{"formula": "magnesium nickel oxide Mg₄NiO₅", "sg": "C2/m", "case": "parallel spins", "xc": "PBEsol+SOC", "maximum spin magnetic moment on a single atom [μ_B]": 1.519, "largest absolute orbital contribution to an atom's magnetic moment [μ_B]": 0.131}
{"formula": "otavite (cadmium carbonate)", "sg": "R-3c", "xc": "PBE0@PBE", "theoretical energy gap [eV]": 5.47}
{"formula": "Sc₄InSeS₂", "sg": "P2/m", "xc": "vdW-DF2", "volume [Å3/atom]": 21.7}
{"formula": "Sn₅SSe₃Te", "sg": "I4mm", "case": "under uniaxial strain of +2% in the [001] direction, other dimensions fixed", "xc": "SOGGA11", "strain energy [meV/atom]": 4.859, "uniaxial stress (tension positive) [GPa]": 3.085}
{"formula": "Ag₂Ga₂Se₃S", "sg": "Fmm2", "xc": "DFT-HSE06", "theoretical lowest direct band-gap energy E_dir [eV]": 1.395}
{"formula": "ScGe₂BiTe₅", "sg": "P3m1", "xc": "r2SCAN+rVV10", "hole conductivity effective mass (directional harmonic mean) [m₀]": 0.208}
{"formula": "SrAg2Si2", "sg": "I4/mmm", "case": "+1% biaxial strain in the (001) plane", "xc": "DFT-PBEsol", "density of electronic states g(E) within roughly 0.2 eV on either side of the Fermi level [states/eV per atom]": 0.309, "strain energy [meV/atom]": 1.274, "mean in-plane stress (negative in compression) [GPa]": 1.089}
{"formula": "indium bismuth sulfide InBiS₂", "sg": "C2/m", "xc": "PET-OMat-S (machine-learned potential)", "formation energy [eV per atom]": -0.39}